Simulation summary

α-YSF (space group P4/nmm) by r²SCAN, with faces that a learned potential relaxed and DFT didn't => energy of formation of a 5 nm nanocrystal based on surface slabs optimised with an ML potential instead of DFT -3.231 eV per atom